DFT results

cubic MgCuSn in F-43m, #216 | PBE+D3(BJ) (remark: doubtful) | D(E) averaged from about 0.4 eV below to about 0.4 eV above E_F 0.353 states/eV per atom
hexagonal WZrSb2Cl2 in P-6m2, #187 | vdW-DF2 | D(E) averaged from about 0.4 eV below to about 0.4 eV above E_F 0.440 states/eV per atom
tetragonal ThRu2 in I41/amd, #141, Fe-for-Ru substitution, +1% biaxial strain in the (001) plane, 1/16 doping | PBEsol | D(E) averaged from about 0.4 eV below to about 0.4 eV above E_F 1.121 states/eV per atom | spin polarization around the Fermi energy -2.78 % | total magnetization of the cell 2.516 μB | maximum local spin moment 2.171 μB
orthorhombic Ag2CuSn in Pmm2, #25, Ga-for-Sn substitution (site 1 of 2), Ga doping level: 25% | PBE | D(E) averaged from about 0.4 eV below to about 0.4 eV above E_F 0.271 states/eV per atom
orthorhombic MnFePd3Ni3 in Pmmm, #47, Li-for-Pd substitution (next to 4 Mn, 4 Ni and 4 Pd), Li doping level: 8.33% | r2SCAN | D(E) averaged from about 0.4 eV below to about 0.4 eV above E_F 0.504 states/eV per atom | spin polarization around the Fermi energy -46.26 % | total magnetization of the cell 40.97 μB | maximum local spin moment 3.980 μB
orthorhombic ordered Zr0.5Ti0.5Si2 in F222, #22, Ta-for-Zr substitution, 1-in-6 replacement | r2SCAN | D(E) averaged from about 0.4 eV below to about 0.4 eV above E_F 0.318 states/eV per atom
W2Mo3N5 in P-6m2 | WC | D(E) averaged from about 0.4 eV below to about 0.4 eV above E_F 0.548 states/eV per atom
hexagonal TlW6O18 in P6mm, #183, Nb-for-W substitution (site 1 of 2), 1-in-6 replacement | revPBE | D(E) averaged from about 0.4 eV below to about 0.4 eV above E_F 0.000 states/eV per atom
tetragonal NaFeAs in P4/nmm, #129 | PBEsol | D(E) averaged from about 0.4 eV below to about 0.4 eV above E_F 0.579 states/eV per atom
B20 NiSi, In-for-Si substitution, In doping level: 25% | LDA | D(E) averaged from about 0.4 eV below to about 0.4 eV above E_F 0.392 states/eV per atom
Si3C in P-4m2, neutral Si vacancy (next to 4 Si), 32-atom cell | BLYP | D(E) averaged from about 0.4 eV below to about 0.4 eV above E_F 0.077 states/eV per atom
infinite-layer CaCuO2 | PBE | D(E) averaged from about 0.4 eV below to about 0.4 eV above E_F 0.174 states/eV per atom
B1 TaC, neutral vacant C site, 32-atom host supercell | PBE | D(E) averaged from about 0.4 eV below to about 0.4 eV above E_F 0.320 states/eV per atom
hexagonal Ge5C in P-62m, #189, neutral vacant C site, 36-atom host supercell | GFN1-xTB (tight binding) | D(E) averaged from about 0.4 eV below to about 0.4 eV above E_F 0.203 states/eV per atom
tetragonal Ba2FeNbO6 in P4/mmm, #123, neutral vacant Ba site, 30-atom host supercell | PBEsol (remark: not the ground state) | D(E) averaged from about 0.4 eV below to about 0.4 eV above E_F 0.161 states/eV per atom | spin polarization around the Fermi energy -8.67 % | total magnetization of the cell 12.27 μB | maximum local spin moment 3.019 μB
orthorhombic Fe2Ni in Immm, #71, neutral Fe-on-Ni antisite, 27-atom host supercell | PBEsol | D(E) averaged from about 0.4 eV below to about 0.4 eV above E_F 1.074 states/eV per atom | spin polarization around the Fermi energy -28.04 % | maximum local spin moment 2.562 μB
hexagonal WP in P-6m2, #187, neutral W self-interstitial, 36-atom host supercell | PBE | D(E) averaged from about 0.4 eV below to about 0.4 eV above E_F 0.428 states/eV per atom
Be in P63/mmc | r2SCAN | D(E) averaged from about 0.4 eV below to about 0.4 eV above E_F 0.062 states/eV per atom
Ga2AsBi in R3m | PBE+D3(BJ) | D(E) averaged from about 0.4 eV below to about 0.4 eV above E_F 0.114 states/eV per atom
FeGa2Te4 in P-42m | PBEsol (remark: not the ground state) | D(E) averaged from about 0.4 eV below to about 0.4 eV above E_F 0.490 states/eV per atom | spin polarization around the Fermi energy -50.94 % | maximum local spin moment 2.992 μB
orthorhombic SnScInSe4 in F222, #22 | PBE | D(E) averaged from about 0.4 eV below to about 0.4 eV above E_F 0.248 states/eV per atom
rhombohedral CuAlTe2 in R3m, #160, neutral interstitial Li atom, 28-atom host supercell | LDA | D(E) averaged from about 0.4 eV below to about 0.4 eV above E_F 0.155 states/eV per atom
tetragonal CoNiSi4 in P4/mmm, #123, -1% biaxial strain in the (001) plane | r2SCAN | D(E) averaged from about 0.4 eV below to about 0.4 eV above E_F 0.167 states/eV per atom
bcc Ag | r2SCAN | D(E) averaged from about 0.4 eV below to about 0.4 eV above E_F 0.260 states/eV per atom
cubic Fe in Fm-3m, #225 | PBEsol (remark: doubtful) | D(E) averaged from about 0.4 eV below to about 0.4 eV above E_F 1.622 states/eV per atom | VRH shear modulus G 196.5 GPa | polycrystalline Young's modulus (Hill) 489.3 GPa | second-order elastic constant C11 478.4 GPa | second-order elastic constant C12 240.9 GPa | second-order elastic constant C44 275.3 GPa; vs experiment: Fe (Im-3m): shear modulus 80.26 GPa (298 K), Young's modulus 211 GPa (electrolytic iron)
trigonal SrSi2 in P-3m1, #164 | r2SCAN | D(E) averaged from about 0.4 eV below to about 0.4 eV above E_F 0.208 states/eV per atom
SnGe2 in P3m1, Mn substituting for Sn (site 2 of 2), 1 in 8 | PBE | D(E) averaged from about 0.4 eV below to about 0.4 eV above E_F 0.194 states/eV per atom | spin polarization around the Fermi energy 31.61 % | total magnetization of the cell 3.482 μB | maximum local spin moment 3.231 μB
trigonal TiMoS2Se2 in P3m1, #156, As-for-S substitution (next to 3 Mo), As doping level: 12.5% | LDA | D(E) averaged from about 0.4 eV below to about 0.4 eV above E_F 0.425 states/eV per atom
hexagonal NbW2MoSe8 in P-6m2, #187, P-for-Se substitution (site 3 of 4), 1-in-24 replacement | PBE+D3(BJ) (remark: doubtful) | D(E) averaged from about 0.4 eV below to about 0.4 eV above E_F 0.295 states/eV per atom
orthorhombic ordered Ta0.5Nb0.5N in Pmm2, #25, neutral vacant N site (next to 2 Nb and 4 Ta), 32-atom host supercell | revPBE (remark: doubtful) | D(E) averaged from about 0.4 eV below to about 0.4 eV above E_F 0.195 states/eV per atom
tetragonal Nb2Cr2CN in P4mm, #99 | PBE | D(E) averaged from about 0.4 eV below to about 0.4 eV above E_F 0.472 states/eV per atom
tetragonal Sn2CGe in P-4m2, #115, neutral vacant C site, 32-atom host supercell | r2SCAN | D(E) averaged from about 0.4 eV below to about 0.4 eV above E_F 0.237 states/eV per atom